Calculated properties

Calculations on Fe$_{2}$Ni (Pnma) with PBEsol+DMFT yield a largest persistent d-electron local moment in the paramagnet of 1.936 Bohr magnetons and a largest instantaneous d-electron local moment of 2.445 Bohr magnetons.

Calculations on a neutral S vacancy (site 2 of 3) in Co3NiAs3S5 (R3) (24-atom cell) with PBEsol+DMFT yield a largest persistent d-electron local moment in the paramagnet of 0.484 Bohr magnetons and a largest instantaneous d-electron local moment of 1.426 Bohr magnetons.

Calculations on Co$_{2}$PtPd (P4/mmm) with PBEsol+DMFT yield a largest persistent d-electron local moment in the paramagnet of 1.840 Bohr magnetons and a largest instantaneous d-electron local moment of 1.962 Bohr magnetons.

Calculations on a neutral Al vacancy defect (14-fold site) in VNi$_{2}$Al$_{3}$ (P4/mmm) (supercell size: 24 atoms) with PBEsol+DMFT yield a largest persistent d-electron local moment in the paramagnet of 0.358 Bohr magnetons and a largest instantaneous d-electron local moment of 1.900 Bohr magnetons.

With PBEsol+DMFT, we obtain for a neutral Ba vacancy defect (8-fold site) in Ba$_{2}$Ti$_{2}$O$_{5}$ (P4/mmm) (supercell size: 36 atoms) a largest persistent d-electron local moment in the paramagnet of 0.231 Bohr magnetons and a largest instantaneous d-electron local moment of 1.291 Bohr magnetons.

With PBEsol+DMFT, we obtain for the neutral Sn self-interstitial in TiVSn$_{2}$S$_{8}$ (C2/m) (supercell size: 24 atoms) a largest persistent d-electron local moment in the paramagnet of 1.897 Bohr magnetons and a largest instantaneous d-electron local moment of 2.360 Bohr magnetons.

Calculations on BaMn$_{2}$Sn$_{2}$ (I4/mmm) with PBEsol+DMFT yield a largest persistent d-electron local moment in the paramagnet of 3.566 Bohr magnetons and a largest instantaneous d-electron local moment of 3.693 Bohr magnetons.

With PBEsol+DMFT, we obtain for a (100) film of CdCoOS (~11 Å thick, indexed on the ordered crystal's axes, outermost Cd replaced by Ca) (remark: doubtful: the cells may differ in a second way, such as a distortion that only some of them made, so their differences needn't come from the stated change) a largest persistent d-electron local moment in the paramagnet of 2.525 Bohr magnetons and a largest instantaneous d-electron local moment of 2.606 Bohr magnetons.

With PBEsol+DMFT, we obtain for Cs$_{4}$CrSeS$_{3}$ (Cm) a largest persistent d-electron local moment in the paramagnet of 2.108 Bohr magnetons and a largest instantaneous d-electron local moment of 2.557 Bohr magnetons.

Calculations on a Fe substitutional on Mo in MoCo$_{2}$Ni (I$\bar{4}$m2) (sublattice concentration 1/9) with PBEsol+DMFT yield a largest persistent d-electron local moment in the paramagnet of 2.139 Bohr magnetons and a largest instantaneous d-electron local moment of 2.524 Bohr magnetons.

With PBEsol+DMFT, we obtain for FePt2Ni (P4/mmm) a largest persistent d-electron local moment in the paramagnet of 2.818 Bohr magnetons and a largest instantaneous d-electron local moment of 2.982 Bohr magnetons.

Calculations on a neutral Nb vacancy (site 2 of 2) in Ta4Nb2C3 (P3m1) (36-atom cell) with PBEsol+DMFT yield a largest persistent d-electron local moment in the paramagnet of 0.061 Bohr magnetons and a largest instantaneous d-electron local moment of 1.681 Bohr magnetons.

With PBEsol+DMFT, we obtain for Rh$_{3}$CrAs$_{4}$ (Pm) a largest persistent d-electron local moment in the paramagnet of 1.479 Bohr magnetons and a largest instantaneous d-electron local moment of 2.373 Bohr magnetons.

With PBEsol+DMFT, we obtain for the Fe$_{3}$PtPd$_{2}$ (110) surface (Pmmm) (4.3 Å thick) a largest persistent d-electron local moment in the paramagnet of 2.842 Bohr magnetons and a largest instantaneous d-electron local moment of 2.970 Bohr magnetons.

With PBEsol+DMFT, we obtain for a neutral interstitial H atom in AlNbO$_{4}$ (C2/c) (supercell size: 24 atoms) a largest persistent d-electron local moment in the paramagnet of 0.910 Bohr magnetons and a largest instantaneous d-electron local moment of 1.525 Bohr magnetons.

With PBEsol+DMFT, we obtain for Ir$_{3}$Co (R$\bar{3}$m) a largest persistent d-electron local moment in the paramagnet of 0.683 Bohr magnetons, a largest instantaneous d-electron local moment of 1.608 Bohr magnetons and a QP mass enhancement of 1.517.

Calculations on TiCo$_{7}$Al$_{8}$ (Fd$\bar{3}$m) (well-separated dopants) with PBEsol+DMFT yield a largest persistent d-electron local moment in the paramagnet of 0.837 Bohr magnetons and a largest instantaneous d-electron local moment of 1.805 Bohr magnetons.

With PBEsol+DMFT, we obtain for MnNi$_{3}$Te$_{3}$Se (R3m) a largest persistent d-electron local moment in the paramagnet of 0.687 Bohr magnetons, a largest instantaneous d-electron local moment of 2.282 Bohr magnetons and a QP mass enhancement of 1.380.

Calculations on Zr$_{3}$Pt$_{2}$NiGe$_{3}$ (Imm2) with PBEsol+DMFT yield a largest persistent d-electron local moment in the paramagnet of 0.011 Bohr magnetons and a largest instantaneous d-electron local moment of 1.020 Bohr magnetons.

With PBEsol+DMFT, we obtain for the neutral K self-interstitial in KFeMo$_{2}$O$_{8}$ (P$\bar{3}$m1) (supercell size: 36 atoms) a largest persistent d-electron local moment in the paramagnet of 4.651 Bohr magnetons and a largest instantaneous d-electron local moment of 4.687 Bohr magnetons.

Calculations on CrMn$_{2}$Pt (P4/mmm) with PBEsol+DMFT yield a largest persistent d-electron local moment in the paramagnet of 3.925 Bohr magnetons and a largest instantaneous d-electron local moment of 4.088 Bohr magnetons.

With PBEsol+DMFT, we obtain for MgMnIn$_{4}$Se$_{8}$ (R3m) a largest persistent d-electron local moment in the paramagnet of 4.437 Bohr magnetons and a largest instantaneous d-electron local moment of 4.484 Bohr magnetons.

With PBEsol+DMFT, we obtain for the neutral Pb self-interstitial in PbCo$_{2}$F$_{6}$ (P$\bar{3}$1m) (supercell size: 27 atoms) a largest persistent d-electron local moment in the paramagnet of 2.934 Bohr magnetons and a largest instantaneous d-electron local moment of 2.946 Bohr magnetons.

With PBEsol+DMFT, we obtain for Mn$_{2}$PtNi$_{5}$ (Pbam) a largest persistent d-electron local moment in the paramagnet of 3.554 Bohr magnetons and a largest instantaneous d-electron local moment of 3.714 Bohr magnetons.